Calculated properties

RPBE//rev-vdW-DF2 gives the reaction Zr(N(CH3)2)* + H* → Zr* + HN(CH3)2* on Al-terminated D023-ZrAl3(110) (remark: this method puts whole depositions too far uphill) a Δ$_{r}$E for separately adsorbed species of 0.72 eV.
RPBE//r²SCAN+rVV10 predicts that the reaction Si2Cl6(g) → SiCl3* + SiCl3* (dissociative adsorption) at neighbouring atoms of two dimers in one row (bare Si and bare Si) on otherwise H-terminated Si(001)-(2×1) (periodic surface cell, 2.36 nm²) (remark: not checked against measurements) has an overall reaction energy, from the separated reactants to the product of -1.45 eV.
rev-vdW-DF2 gives O$_{3}$(a) → O$_{2}$(a) + O(a) on Ir(111) precovered with 1.9 hexafluoroacetylacetonato ligands/nm² (1.61 nm² cell, hfac: hexafluoroacetylacetonate) (remark: not checked against measurements; the layer rearranges into a higher form than its reference, and a lower one may exist; an adsorbed state may be short-lived; it may split as it lands) a Δ$_{r}$E for separately adsorbed species of -2.04 eV.
r²SCAN+rVV10//rev-vdW-DF2 predicts that CHCHCCHCHCHCC* + O* → CHCHCCCHCHCC* + OH* on Rh(100) (remark: not checked against measurements) has a Δ$_{r}$E for separately adsorbed species of 0.29 eV.
rev-vdW-DF2 on r²SCAN+rVV10 geometries gives the reaction Si-Si + NH3 → Si-NH2 + H-Si of one molecule with one Si-Si bond in silicon-rich hydrogenated amorphous silicon nitride (SiN:H) with 13% H (modelled as Si52N56H16) (mean over 3 typical bonds) (remark: the same calculation in r2SCAN+rVV10 missed its lab check on reaction energies; the glass is a bond-switching model; many such bonds gave no path) an energy of reaction from the separated gas molecule and glass, negative when energetically favored of 0.92 eV.
RPBE//rev-vdW-DF2 gives the conversion of adsorbed Al(C$_{2}$H$_{5}$)$_{3}$Cl and adsorbed NiCl into adsorbed Al(C$_{2}$H$_{5}$)$_{2}$Cl and adsorbed Ni(C$_{2}$H$_{5}$)Cl on Al-terminated Ni$_{2}$Al$_{3}$(10$\bar{1}$1) (remark: this method puts whole depositions too far uphill) a Δ$_{r}$E for separately adsorbed species of -0.32 eV.
r²SCAN+rVV10//rev-vdW-DF2 predicts that the reaction NH3* + I* → NH2* + HI* on Mo/Si-terminated tetragonal MoSi2(110) (remark: not checked against measurements) has a Δ$_{r}$E for separately adsorbed species of 1.33 eV.
r²SCAN on r²SCAN+rVV10 geometries gives the reaction Al-N + NH3 → Al-NH2 + H-N of one molecule with one Al-N bond in amorphous Al$_{3}$O$_{3}$N network (one typical bond, r(Al–N) = 1.92 Å, CN(attacked Al) = 2 O + 2 N, CN(leaving N) = 4 Al, θ at N = 100°, 101°, 113° relative to the bond) (remark: the same calculation in r2SCAN+rVV10 missed its lab check on reaction energies; a learned potential made the glass; other bonds change too; the search is unsure in glasses with a metal; includes a lasting rearrangement of the glass) an energy of reaction from the separated gas molecule and glass, negative when energetically favored of 1.99 eV.